| Formula | System | Method | Remark | out-of-plane electric field E_film (negative if opposed to the polarization P) [MV/cm] |
|---|---|---|---|---|
| (001)-oriented polar orthorhombic Hf₀.₅Zr₀.₅O₂ (space group Pca2_1) between short-circuited (110)-oriented molybdenum electrodes | 8 cation planes thick, ordered alloy, bcc Mo strained to fit the film, abrupt single-domain model, polarization counted from cubic fluorite, with Nb in place of all the outermost cations and 1/2 O added for each outermost cation at its top interface, polarized away from the top interface | r²SCAN+rVV10 | not checked against measurements | -3.5 |
| a shorted capacitor of wurtzite Al0.67Sc0.33N (0001) between Ti-ended TiN(111) electrodes | 8 cation planes thick, ordered alloy with zigzag chains of the rarer cation, rock-salt TiN strained to fit the film, single domain, with 1/3 N added for each outermost cation at its top interface, polarized away from the top interface | PBEsol on r²SCAN+rVV10 geometries | not checked against measurements; the electrode is strained by up to 5.6%; an interface reacted; carriers spilled into the film in r2SCAN+rVV10, so barriers and fields reflect a pinned band edge, not the interface | 11.3 |
| short-circuited Pt/PbTiO₃/Pt heterostructure (tetragonal P4mm film, all layers (001)-oriented) | 17 cation planes thick, ending in TiO2, fcc Pt strained to fit the film, abrupt single-domain model | TASK on r²SCAN+rVV10 geometries | not checked against measurements | -1.7 |
| (111)-oriented polar orthorhombic Hf₀.₅Zr₀.₅O₂ (space group Pca2_1) between short-circuited (0001)-oriented ruthenium electrodes | 6 cation planes thick, ordered alloy, hcp Ru strained to fit the film, abrupt single-domain model, polarization counted from cubic fluorite, with Nb in place of all the outermost cations and 1/2 O added for each outermost cation at its top interface, polarized toward the top interface | LDA on r²SCAN+rVV10 geometries | not checked against measurements; the film became distorted at an interface | -0.8 |
| (001)-oriented polar orthorhombic Hf₀.₅Zr₀.₅O₂ (space group Pca2_1) between short-circuited (110)-oriented tungsten electrodes | 8 cation planes thick, ordered alloy, bcc W strained to fit the film, abrupt single-domain model, polarization counted from cubic fluorite, with W in place of all the outermost cations and 1 O added for each outermost cation at its top interface, polarized away from the top interface | LDA on r²SCAN+rVV10 geometries | not checked against measurements; the film became distorted at an interface | -1.6 |
| (001)-oriented polar orthorhombic Hf₀.₅Zr₀.₅O₂ (space group Pca2_1) between short-circuited (110)-oriented iridium electrodes | film thickness 8 cation planes, chemically ordered alloy, face-centered cubic iridium strained in-plane to match the film, atomically sharp interfaces, single-domain state, P measured from cubic fluorite | PBEsol on r²SCAN+rVV10 geometries | not checked against measurements | 0.5 |
| Hf₀.₅Zr₀.₅O₂(001) thin-film capacitor (polar Pca2_1 phase) with NbN(001) electrodes at zero bias (short circuit) | film thickness 8 cation planes, ordered cation arrangement, misfit strain taken up by rock-salt NbN, sharp interfaces, no domain walls, P measured from cubic fluorite | r²SCAN+rVV10 | not checked against measurements; the electrode is strained by up to 6.6%; the film became distorted at an interface | -4.5 |
| MFM capacitor of tetragonal (P4mm) KNbO₃ (001) with its TiC(001) top and bottom electrodes shorted | 17 cation planes thick, ending in KO, rock-salt TiC strained to fit the film, abrupt single-domain model | r²SCAN+rVV10 | not checked against measurements; the electrode is strained by up to 8.1%; sensitive to the k-mesh; carriers spilled into the film in r2SCAN+rVV10, so barriers and fields reflect a pinned band edge, not the interface | -2.4 |
| a shorted capacitor of polar (Pca21) ZrO2 (001) between Si-ended NiSi2(001) electrodes | 8 cation planes thick, fluorite-type NiSi2 strained to fit the film, abrupt single-domain model, polarization counted from cubic fluorite | r²SCAN+rVV10 | not checked against measurements; the electrode is strained by up to 5.8%; an electrode reconstructed | -1.0 |
| orthorhombic (Pca2_1) HfO₂(001) ferroelectric capacitor with O-terminated IrO₂(100) electrodes at zero bias | 8 cation planes thick, rutile IrO2 strained to fit the film, abrupt single-domain model, polarization counted from cubic fluorite | RPBE on r²SCAN+rVV10 geometries | not checked against measurements; the electrode is strained by up to 5.1%; the film became distorted at an interface | -10.1 |
| a shorted capacitor of tetragonal (P4mm) BaTiO3 (001) between SrO-ended SrRuO3(001) electrodes | 25 cation planes thick, ending in TiO2, cubic perovskite SrRuO3 strained to fit the film, abrupt single-domain model | RPBE on r²SCAN+rVV10 geometries | not checked against measurements; a band edge is near the Fermi level in r2SCAN+rVV10, so carriers may spill into the film | -1.7 |
| wurtzite-phase Al₀.₆₇Sc₀.₃₃N(0001) layer between two platinum (111) contacts held at the same potential | 8 cation planes thick, ordered alloy with zigzag chains of the rarer cation, fcc Pt strained to fit the film, abrupt single-domain model, with 1/3 N removed for each outermost cation at its top interface, polarized toward the top interface | RPBE on r²SCAN+rVV10 geometries | not checked against measurements; a band edge may be pinned at the Fermi level | -7.0 |